Calculated properties

vdW-DF predicts that monoclinic BrF3PdRbTl (Pm) (+2% equibiaxial strain in (001), other strain components zero) has an energy relative to the unstrained cell of 2.846 meV/atom and a mean in-plane stress, positive in tension of 0.861 GPa.

HSE06 gives tetragonal BiIn4Sb2Se (I-42m) ((100) in-plane biaxial strain of -1%) a density of states within about 0.2 eV of the Fermi level of 0.231 states/eV per atom, an energy relative to the unstrained cell of 0.986 meV/atom and a mean in-plane stress, positive in tension of -0.441 GPa.